First-principles data

1. Ga2PAs [Pm], Pm order with 44% unlike pairs: DFT-PBE E_rel (reference: Pm ordering, 56% unlike pairs) 2.317 meV/atom